Q: What does DFT (r2SCAN) give for Mg2Zn3S2Te3 (R3m, No. 160)?
A: The electron effective mass is 0.20 m_e.